RPBE gives ScGe (space group Cmcm) (compare: elements) a volume V from the Hammer–Hansen–Nørskov functional (RPBE) of 19.85 Å^3/atom and a RPBE enthalpy of formation ΔH_f at 0 K of -0.785 eV atom⁻¹.